We ran PBEsol ΔSCF on r2SCAN+rVV10 geometries on a surface N atom (bonded to H and Si, and to Hf of the adsorbate; level with the adsorbate-free surface's top heavy atom) beside the adsorbed product of the step N-H* + HfCl4 → N-HfCl3* + HCl on Si(100)-2×1 surface saturated with H–Si–Si–NH<sub>2</sub> dimers, all oriented the same way within a row (θ = 0.85 nm⁻²) (remark: its lab check passed, but had no case like this; the product may have lower forms) and found that its N 1s core-level binding energy (CLBE, from the surface's pre-adsorption vacuum level, aligned to one measured peak) is 401.34 eV.
We ran r2SCAN ΔSCF on r2SCAN+rVV10 geometries on an N atom (in C8H24N4Ta; bonded to 2 C and Ta, and to Ru of the surface; N-C 1.46 Å, N-Ta 2.32 Å, N-surface Ru 2.15 Å) of reacted Ta(NMe2)5 (split into C8H24N4Ta (on Ru) and C2H6N (on Ru)) on clean Ru(0001) (θ = 0.99 nm⁻²) (remark: its lab check passed, but had no case like this; other products may be lower) and found that its binding energy of the N 1s photoemission line (zero at the Fermi level, calibrated using one measured line) is 398.52 eV.
We ran PBEsol ΔSCF on r2SCAN+rVV10 geometries on an N atom (in C6H18N3Zr; bonded to 2 C and Zr) of reacted Zr(NMe2)4 (split into C6H18N3Zr (on O and Zr) and C2H6N (on Zr)) on clean monoclinic ZrO<sub>2</sub>(-111) surface (θ = 0.75 nm⁻²) (remark: its lab check passed, but had no case like this; other products may be lower) and found that its N 1s core-level binding energy (CLBE, from the surface's pre-adsorption vacuum level, aligned to one measured peak) is 403.02 eV.
When an N atom (in BCl2H5HfN3; bonded to H, B and Hf; donating an H bond to N) of the adsorbed product of the step Hf-N-H* + BCl3 → Hf-N-BCl2* + HCl (earlier: HfCl4 binds at N-H and loses Cl as HCl, then NH3 replaces the grafted group's Cl with NH2, releasing HCl (three times)) on β-Si<sub>3</sub>N<sub>4</sub>(0001) termination carrying 6.0 NH<sub>2</sub> + 6.0 NH per nm² (θ = 0.67 nm⁻²) is calculated with HSE06 ΔSCF on r2SCAN+rVV10 geometries (remark: its lab check passed, but had no case like this; the product may have lower forms), the N 1s core-level binding energy (CLBE, from the surface's pre-adsorption vacuum level, aligned to one measured peak) is 400.02 eV and the N 1s chemical shift referenced to the substrate's own N 1s line is -0.42 eV.
We ran r2SCAN ΔSCF on r2SCAN+rVV10 geometries on a surface N atom (bonded to 3 Ta, and to Hf of the adsorbate; level with the adsorbate-free surface's top heavy atom) beside the adsorbed product of the step N-H* + HfCl4 → N-HfCl3* + HCl on θ-TaN(0001), with a full layer of NH in the places of the next N (θ = 1.12 nm⁻²) (remark: its lab check passed, but had no case like this; an idealized termination; the slab is probably too thin, so it may be 0.4 eV off; the product may have lower forms) and found that its binding energy of the N 1s photoemission line (zero at the Fermi level, calibrated using one measured line) is 395.65 eV, its N 1s chemical shift referenced to the substrate's own N 1s line is -2.25 eV, its N 1s core-level shift excluding final-state screening, relative to the same line of the substrate is -1.95 eV and its core-hole screening contribution to the N 1s BE shift relative to the substrate signal is -0.30 eV.
We ran r2SCAN ΔSCF on r2SCAN+rVV10 geometries on an N atom (bonded to 2 C and Ti; accepting an H bond from O; one of 3 alike) of intact adsorbed Ti(NMe2)4 on amorphous InGaZnO4 with 6.9 OH per nm² (coverage 0.86 per nm²) (remark: its lab check passed, but had no case like this; one small patch, and a learned potential made the glass; the surface is metastable, as it has a lower form) and found that its N 1s core-level binding energy (CLBE, from the surface's pre-adsorption vacuum level, aligned to one measured peak) is 402.48 eV.
When a surface N atom (bonded to H and 3 Al; level with the adsorbate-free surface's top heavy atom) beside reacted MeOH (split into CH3O (on Al) and H (on N)) on pristine AlN(10-10) (θ = 1.08 nm⁻²) is calculated with r2SCAN ΔSCF on r2SCAN+rVV10 geometries (remark: its lab check passed, but had no case like this; other products may be lower), the N 1s core-level binding energy (CLBE, from the surface's pre-adsorption vacuum level, aligned to one measured peak) is 402.16 eV, the N 1s chemical shift referenced to the substrate's own N 1s line is 1.05 eV, the N 1s core-level shift excluding final-state screening, relative to the same line of the substrate is 0.27 eV and the core-hole screening contribution to the N 1s BE shift relative to the substrate signal is 0.78 eV.
We ran HSE06 ΔSCF on r2SCAN+rVV10 geometries on an N atom (in C6H18HfN3; bonded to 2 C and Hf; N-C 1.45 to 1.47 Å, N-Hf 2.07 Å) of the adsorbed product of the step Hf(NMe2)4 → Hf(NMe2)3* + NMe2* on bare rutile TiO2(110) (coverage 0.87 per nm²) (remark: its lab check passed, but had no case like this; the product may have lower forms) and found that its N 1s core-level binding energy (CLBE, from the surface's pre-adsorption vacuum level, aligned to one measured peak) is 403.62 eV.
We ran HSE06 ΔSCF on r2SCAN+rVV10 geometries on an N atom (in C7H12HfNS; bonded to 2 C and Hf) of the adsorbed product of the step O-Hf(C5H5)(NMe2)2* + H2S → O-Hf(C5H5)(NMe2)(SH)* + HNMe2 (earlier: HfCp(NMe2)3 binds at O-H and loses NMe2 as HNMe2) on α-cristobalite SiO<sub>2</sub>(101) with 4.9 Q³ silanols/nm² (θ = 0.61 nm⁻²) (remark: its lab check passed, but had no case like this; the product may have lower forms) and found that its N 1s core-level binding energy (CLBE, from the surface's pre-adsorption vacuum level, aligned to one measured peak) is 403.46 eV.
When an N atom (bonded to 2 C and P; one of 3 alike) of gaseous tris(dimethylamino)phosphine (P(NMe2)3) (molecule in isolation) is calculated with PBEsol ΔSCF on r2SCAN+rVV10 geometries, the N 1s XPS binding energy on the vacuum scale with single-line experimental calibration is 404.10 eV and the N 1s core-level shift with respect to N bound to 3 H atoms in gaseous NH<sub>3</sub> is -1.42 eV.
When an N atom (bonded to 2 C and Ta; N-C 1.44 to 1.45 Å, N-Ta 2.03 Å; one of 4 alike) of gaseous pentakis(dimethylamido)tantalum (Ta(NMe2)5) (molecule in isolation) is calculated with PBEsol ΔSCF on r2SCAN+rVV10 geometries (remark: its lab check passed, but lacked some of these elements), the N 1s XPS binding energy on the vacuum scale with single-line experimental calibration is 402.92 eV and the N 1s core-level shift with respect to N bound to 3 H atoms in gaseous NH<sub>3</sub> is -2.60 eV.
When an N atom (bonded to H and 2 C, and to Al of the surface) of intact adsorbed HNEtMe on bare NiAl(110) (coverage 1.08 per nm²) is calculated with PBEsol ΔSCF on r2SCAN+rVV10 geometries (remark: its lab check passed, but had no case like this), the binding energy of the N 1s photoemission line (zero at the Fermi level, calibrated using one measured line) is 400.23 eV.